Simulation summary

Task: estimate the rVV10 result for In2Po5 (C2/m).
Answer: lowest q = 0 optical phonon frequency ν_opt (minus sign if imaginary) 25.48 1/cm

Q: What does DFT-PBEsol give for Nb4ZnSnC2 (P-6m2)?
A: The lowest q = 0 optical phonon frequency ν_opt (minus sign if imaginary) is 68.40 1/cm.

Q: What does DFT-PBEsol give for LaCuO3 (P21/c)?
A: The lowest q = 0 optical phonon frequency ν_opt (minus sign if imaginary) is 61.41 1/cm.

Q: What does DFT-PBEsol give for CoTi2Si2 (P4/mbm)?
A: The lowest q = 0 optical phonon frequency ν_opt (minus sign if imaginary) is 137.3 1/cm.